Simulation summary

ordered InP0.5As0.5 (P-4m2, no. 115) by DFT-PBE → unit-cell edge length a 4.292 Å, length of lattice vector c 6.072 Å
ordered Hf0.5Zr0.5S1.5Te0.5 (Cm, no. 8) by PBE+D3(BJ) → unit-cell edge length a 13.81 Å, b 3.677 Å, length of lattice vector c 6.363 Å, ρ_calc 5.705 g/cc, average nearest-neighbor distance ⟨dNN⟩ 2.587 Å, lattice angle β of the conventional cell 117.2 degrees
C1 Fe1 O2 Sr1 (P4/mmm, no. 123) by DFT-PBEsol → unit-cell edge length a 3.975 Å, length of lattice vector c 3.603 Å
A15 Cr3Ir, ruthenium substitutional on iridium (Ru_Ir), 25% Ru doping by DFT-r2SCAN → unit-cell edge length a 4.601 Å, mean dopant-site bond length (CN = 12) 2.557 Å, relative variation of the volume per atom -0.287 %